orthorhombic In₃AlAs₂Sb₂ in No. 25; PBEsol; minimum optical phonon frequency ω_min at the Γ point (imaginary modes negative): 34.37 1/cm
monoclinic In₅N₂PAs₂ in No. 8; r2SCAN; minimum optical phonon frequency ω_min at the Γ point (imaginary modes negative): 45.88 1/cm
tetradymite-type Sb2SeTe2 in R-3m; LDA; minimum optical phonon frequency ω_min at the Γ point (imaginary modes negative): 51.32 1/cm
hexagonal ScHfN in No. 187; r2SCAN; minimum optical phonon frequency ω_min at the Γ point (imaginary modes negative): 47.99 1/cm
NaLiTa2S4 in P-3m1, -0.5% biaxial strain in the (0001) plane; LDA+SOC; minimum optical phonon frequency ω_min at the Γ point (imaginary modes negative): 47.54 1/cm
Pd3Hg in I4/mmm, on the lattice of Pd3In; HSE12s; minimum optical phonon frequency ω_min at the Γ point (imaginary modes negative): 120.8 1/cm
hexagonal KLuO₂ in No. 194; PBE0; minimum optical phonon frequency ω_min at the Γ point (imaginary modes negative): 40.44 1/cm
trigonal Ba₃Mg₂Cu₂As₄ in No. 164; PBEsol; minimum optical phonon frequency ω_min at the Γ point (imaginary modes negative): 47.30 1/cm; average lattice thermal conductivity at 300 K: 2.816 W/(m·K); lattice thermal conductivity perpendicular to the c axis at 300 K: 2.889 W/(m·K); c-axis lattice thermal conductivity at 300 K: 2.671 W/(m·K); isotropic average of the lattice thermal conductivity tensor at 300 K in the absence of isotopic disorder: 2.841 W/(m·K)
monoclinic MgTeSe₄ in No. 13; PBEsol; minimum optical phonon frequency ω_min at the Γ point (imaginary modes negative): 42.54 1/cm
monoclinic Rb₄RhO₄ in No. 12; PBEsol; minimum optical phonon frequency ω_min at the Γ point (imaginary modes negative): 73.14 1/cm
rhombohedral CdZn₄Se₄Te in No. 160; r2SCAN; minimum optical phonon frequency ω_min at the Γ point (imaginary modes negative): 25.64 1/cm
tetragonal Ag₃Cu in No. 139; PBEsol; minimum optical phonon frequency ω_min at the Γ point (imaginary modes negative): 111.3 1/cm; phonon-induced electrical resistivity parallel to the basal plane at 300 K: 2.100 uOhm cm; phonon-limited resistivity along the c axis at 300 K: 1.994 uOhm cm; e-ph coupling constant: 0.143; average distance an electron travels between collisions at 300 K: 41.16 nm